Simulation summary

Ga8PAs4Sb3 in No. 8, P_{Sb}× defect (site 1 of 3), 32-atom supercell; CAM-B3LYP+SOC; computed maximum bandgap in the neighbourhood of the Fermi energy 2.869 eV; computed E_gap (HOMO-LUMO) 2.869 eV
Sn3GeO8 in No. 47, Vac_{O}× defect (site 4 of 4), 24-atom supercell; hybrid DFT (HSE06); computed maximum bandgap in the neighbourhood of the Fermi energy 1.453 eV; computed E_gap (HOMO-LUMO) 1.453 eV